Within scalar-relativistic CCSD(T), an isolated pair of neutral Tc and Ta atoms (lowest electronic state found, head-on collision, by centre-of-mass energy) (remark: not checked against measurements; lacks spin-orbit coupling, which matters here; less sure, as one determinant describes the pair poorly) is found to have a minimum internuclear distance at a collision energy of 3 eV of 1.575 Å, a minimum internuclear distance at a collision energy of 10 eV of 1.486 Å and a minimum internuclear distance at a collision energy of 30 eV of 1.345 Å.

Within scalar-relativistic Hartree-Fock, an isolated neutral Mn–Tl atom pair (head-on approach along the lowest potential curve found, at the stated c.m. energy) (remark: not checked against measurements; lacks spin-orbit coupling, which matters here) is found to have a minimum internuclear distance at a collision energy of 1 eV of 2.411 Å, a minimum internuclear distance at a collision energy of 3 eV of 2.111 Å, a minimum internuclear distance at a collision energy of 10 eV of 1.774 Å, a minimum internuclear distance at a collision energy of 30 eV of 1.478 Å and a minimum internuclear distance at a collision energy of 100 eV of 1.163 Å.

an isolated neutral C–Sc atom pair (head-on approach along the lowest potential curve found, at the stated c.m. energy) was studied in scalar-relativistic ωB97M-V (remark: not checked against measurements), where its minimum internuclear distance at a collision energy of 1 eV equals 1.317 Å, its minimum internuclear distance at a collision energy of 3 eV equals 1.244 Å, its minimum internuclear distance at a collision energy of 10 eV equals 1.096 Å, its minimum internuclear distance at a collision energy of 30 eV equals 0.922 Å, its minimum internuclear distance at a collision energy of 100 eV equals 0.717 Å and its minimum internuclear distance at a collision energy of 300 eV equals 0.523 Å.

Within scalar-relativistic ωB97M-V, an isolated neutral Ge–Ta atom pair (head-on approach along the lowest potential curve found, at the stated c.m. energy) (remark: not checked against measurements; lacks spin-orbit coupling, which matters here) is found to have a minimum internuclear distance at a collision energy of 1 eV of 1.869 Å, a minimum internuclear distance at a collision energy of 3 eV of 1.786 Å, a minimum internuclear distance at a collision energy of 10 eV of 1.617 Å, a minimum internuclear distance at a collision energy of 30 eV of 1.394 Å and a minimum internuclear distance at a collision energy of 100 eV of 1.124 Å.

an isolated neutral S–Os atom pair (head-on approach along the lowest potential curve found, at the stated c.m. energy) was studied in scalar-relativistic LDA (remark: not checked against measurements; lacks spin-orbit coupling, which matters here), where its minimum internuclear distance at a collision energy of 1 eV equals 1.555 Å, its minimum internuclear distance at a collision energy of 3 eV equals 1.516 Å, its minimum internuclear distance at a collision energy of 10 eV equals 1.416 Å, its minimum internuclear distance at a collision energy of 30 eV equals 1.260 Å and its minimum internuclear distance at a collision energy of 100 eV equals 1.037 Å.

an isolated neutral Co–Ru atom pair (head-on approach along the lowest potential curve found, at the stated c.m. energy) was studied in scalar-relativistic PBE0 (remark: not checked against measurements), where its minimum internuclear distance at a collision energy of 1 eV equals 1.698 Å, its minimum internuclear distance at a collision energy of 3 eV equals 1.609 Å, its minimum internuclear distance at a collision energy of 10 eV equals 1.428 Å, its minimum internuclear distance at a collision energy of 30 eV equals 1.234 Å, its minimum internuclear distance at a collision energy of 100 eV equals 1.009 Å and its minimum internuclear distance at a collision energy of 300 eV equals 0.802 Å.

an isolated neutral Ne–Ta atom pair (head-on approach along the lowest potential curve found, at the stated c.m. energy) was studied in scalar-relativistic MP2 (remark: not checked against measurements), where its minimum internuclear distance at a collision energy of 1000 eV equals 0.509 Å and its minimum internuclear distance at a collision energy of 3000 eV equals 0.3487 Å.

an isolated pair of neutral Ge and Cd atoms (lowest electronic state found, head-on collision, by centre-of-mass energy) was studied in scalar-relativistic r2SCAN (remark: not checked against measurements), where its minimum internuclear distance at a collision energy of 1 eV equals 2.004 Å, its minimum internuclear distance at a collision energy of 3 eV equals 1.858 Å, its minimum internuclear distance at a collision energy of 10 eV equals 1.626 Å, its minimum internuclear distance at a collision energy of 30 eV equals 1.383 Å, its minimum internuclear distance at a collision energy of 100 eV equals 1.118 Å and its minimum internuclear distance at a collision energy of 300 eV equals 0.886 Å.

Within scalar-relativistic CCSD(T), an isolated neutral Ru–Cd atom pair (head-on approach along the lowest potential curve found, at the stated c.m. energy) (remark: not checked against measurements) is found to have a minimum internuclear distance at a collision energy of 1 eV of 2.173 Å, a minimum internuclear distance at a collision energy of 3 eV of 1.986 Å, a minimum internuclear distance at a collision energy of 10 eV of 1.741 Å, a minimum internuclear distance at a collision energy of 30 eV of 1.481 Å, a minimum internuclear distance at a collision energy of 100 eV of 1.191 Å and a minimum internuclear distance at a collision energy of 300 eV of 0.935 Å.

an isolated neutral Sb–Hg atom pair (head-on approach along the lowest potential curve found, at the stated c.m. energy) was studied in scalar-relativistic PBE0 (remark: not checked against measurements), where its minimum internuclear distance at a collision energy of 1000 eV equals 0.772 Å and its minimum internuclear distance at a collision energy of 3000 eV equals 0.568 Å.

an isolated neutral Ru–Au atom pair (head-on approach along the lowest potential curve found, at the stated c.m. energy) was studied in scalar-relativistic MP2 (remark: not checked against measurements), where its minimum internuclear distance at a collision energy of 1 eV equals 1.968 Å, its minimum internuclear distance at a collision energy of 3 eV equals 1.876 Å, its minimum internuclear distance at a collision energy of 10 eV equals 1.692 Å, its minimum internuclear distance at a collision energy of 30 eV equals 1.470 Å and its minimum internuclear distance at a collision energy of 100 eV equals 1.207 Å.

Within scalar-relativistic r2SCAN, an isolated neutral Co–Ir atom pair (head-on approach along the lowest potential curve found, at the stated c.m. energy) (remark: not checked against measurements) is found to have a minimum internuclear distance at a collision energy of 300 eV of 0.856 Å, a minimum internuclear distance at a collision energy of 1000 eV of 0.648 Å and a minimum internuclear distance at a collision energy of 3000 eV of 0.4733 Å.

Within scalar-relativistic ωB97M-V, an isolated neutral Zn–Cd atom pair (head-on approach along the lowest potential curve found, at the stated c.m. energy) (remark: not checked against measurements) is found to have a minimum internuclear distance at a collision energy of 1000 eV of 0.624 Å and a minimum internuclear distance at a collision energy of 3000 eV of 0.4513 Å.

Within scalar-relativistic Hartree-Fock, an isolated neutral Mg–Tc atom pair (head-on approach along the lowest potential curve found, at the stated c.m. energy) (remark: not checked against measurements) is found to have a minimum internuclear distance at a collision energy of 3 eV of 2.041 Å, a minimum internuclear distance at a collision energy of 10 eV of 1.618 Å, a minimum internuclear distance at a collision energy of 30 eV of 1.302 Å, a minimum internuclear distance at a collision energy of 100 eV of 0.999 Å, a minimum internuclear distance at a collision energy of 300 eV of 0.730 Å and a minimum internuclear distance at a collision energy of 1000 eV of 0.503 Å.

an isolated neutral Ca–Bi atom pair (head-on approach along the lowest potential curve found, at the stated c.m. energy) was studied in scalar-relativistic r2SCAN (remark: not checked against measurements), where its minimum internuclear distance at a collision energy of 300 eV equals 0.904 Å, its minimum internuclear distance at a collision energy of 1000 eV equals 0.649 Å and its minimum internuclear distance at a collision energy of 3000 eV equals 0.4562 Å.

Within scalar-relativistic ωB97M-V, an isolated neutral Al–Ir atom pair (head-on approach along the lowest potential curve found, at the stated c.m. energy) (remark: not checked against measurements; lacks spin-orbit coupling, which matters here) is found to have a minimum internuclear distance at a collision energy of 1 eV of 1.705 Å, a minimum internuclear distance at a collision energy of 3 eV of 1.636 Å, a minimum internuclear distance at a collision energy of 10 eV of 1.481 Å, a minimum internuclear distance at a collision energy of 30 eV of 1.278 Å and a minimum internuclear distance at a collision energy of 100 eV of 1.025 Å.